At the MACE-MPA-0 (machine-learned potential) level, HgLi₂SiSe₃Te (No. 9) shows a volume of 26.8 Å³ per atom. According to DFT (PBEsol), Ti5ZnCd2 (I4/mmm) has a volume of 16.7 Å³ per atom. According to rSCAN, zirconium sulfide (ZrS₂) (No. 227) has a volume of 23.8 Å³ per atom. According to DFT (r2SCAN), intermetallic TaMoAuAl₅ (No. 25) (biaxial ε∥ = +1%, (100) plane) has a volume of 15.7 Å³ per atom.